Simulation summary

[scalar-relativistic CCSD(T)] neutral Be atom interacting with a neutral W atom in vacuum, lowest electronic state found, head-on collision, by centre-of-mass energy (remark: not checked against measurements): closest-approach distance at 300 eV = 0.578 angstrom, closest-approach distance at 1000 eV = 0.3861 angstrom, closest-approach distance at 3000 eV = 0.247 angstrom
[scalar-relativistic r2SCAN] neutral He atom interacting with a neutral N atom in vacuum, lowest electronic state found, head-on collision, by centre-of-mass energy (remark: not checked against measurements): closest-approach distance at 1000 eV = 0.1141 angstrom, closest-approach distance at 3000 eV = 0.0505 angstrom
[scalar-relativistic r2SCAN] neutral Ar atom interacting with a neutral Re atom in vacuum, lowest electronic state found, head-on collision, by centre-of-mass energy (remark: not checked against measurements): closest-approach distance at 300 eV = 0.839 angstrom, closest-approach distance at 1000 eV = 0.602 angstrom, closest-approach distance at 3000 eV = 0.4258 angstrom
[scalar-relativistic r2SCAN] an isolated pair of neutral P and Hg atoms, lowest electronic state found, head-on collision, by centre-of-mass energy (remark: not checked against measurements): closest-approach distance at 1 eV = 2.048 angstrom, closest-approach distance at 3 eV = 1.843 angstrom, closest-approach distance at 10 eV = 1.595 angstrom, closest-approach distance at 30 eV = 1.346 angstrom, closest-approach distance at 100 eV = 1.070 angstrom, closest-approach distance at 300 eV = 0.836 angstrom
[scalar-relativistic Hartree-Fock] neutral B atom interacting with a neutral Re atom in vacuum, lowest electronic state found, head-on collision, by centre-of-mass energy (remark: not checked against measurements; lacks spin-orbit coupling, which matters here): closest-approach distance at 3 eV = 1.481 angstrom, closest-approach distance at 10 eV = 1.282 angstrom, closest-approach distance at 30 eV = 1.070 angstrom, closest-approach distance at 100 eV = 0.828 angstrom, closest-approach distance at 300 eV = 0.618 angstrom
[scalar-relativistic Hartree-Fock] neutral Mn atom interacting with a neutral Te atom in vacuum, lowest electronic state found, head-on collision, by centre-of-mass energy (remark: not checked against measurements): closest-approach distance at 1 eV = 2.104 angstrom, closest-approach distance at 3 eV = 1.965 angstrom, closest-approach distance at 10 eV = 1.718 angstrom, closest-approach distance at 30 eV = 1.444 angstrom, closest-approach distance at 100 eV = 1.139 angstrom, closest-approach distance at 300 eV = 0.872 angstrom
[scalar-relativistic r2SCAN] neutral Ar atom interacting with a neutral Os atom in vacuum, lowest electronic state found, head-on collision, by centre-of-mass energy (remark: not checked against measurements): closest-approach distance at 300 eV = 0.840 angstrom, closest-approach distance at 1000 eV = 0.605 angstrom, closest-approach distance at 3000 eV = 0.4278 angstrom
[scalar-relativistic PBE0] neutral Cu atom interacting with a neutral I atom in vacuum, lowest electronic state found, head-on collision, by centre-of-mass energy (remark: not checked against measurements): closest-approach distance at 1 eV = 1.791 angstrom, closest-approach distance at 3 eV = 1.714 angstrom, closest-approach distance at 10 eV = 1.555 angstrom, closest-approach distance at 30 eV = 1.348 angstrom, closest-approach distance at 100 eV = 1.095 angstrom, closest-approach distance at 300 eV = 0.874 angstrom
[scalar-relativistic LDA] neutral N atom interacting with a neutral Nb atom in vacuum, lowest electronic state found, head-on collision, by centre-of-mass energy (remark: not checked against measurements): closest-approach distance at 1 eV = 1.239 angstrom, closest-approach distance at 3 eV = 1.209 angstrom, closest-approach distance at 10 eV = 1.131 angstrom, closest-approach distance at 30 eV = 1.001 angstrom, closest-approach distance at 100 eV = 0.815 angstrom, closest-approach distance at 300 eV = 0.624 angstrom
[scalar-relativistic MP2] neutral Be atom interacting with a neutral Mg atom in vacuum, lowest electronic state found, head-on collision, by centre-of-mass energy (remark: not checked against measurements; less sure, as one determinant describes the pair poorly): closest-approach distance at 10 eV = 1.299 angstrom, closest-approach distance at 30 eV = 0.887 angstrom
[scalar-relativistic LDA] neutral Fe atom interacting with a neutral Tl atom in vacuum, lowest electronic state found, head-on collision, by centre-of-mass energy (remark: not checked against measurements): closest-approach distance at 300 eV = 0.885 angstrom, closest-approach distance at 1000 eV = 0.657 angstrom, closest-approach distance at 3000 eV = 0.4787 angstrom
[scalar-relativistic ωB97M-V] neutral Cl atom interacting with a neutral Xe atom in vacuum, lowest electronic state found, head-on collision, by centre-of-mass energy (remark: not checked against measurements): closest-approach distance at 1000 eV = 0.594 angstrom, closest-approach distance at 3000 eV = 0.3996 angstrom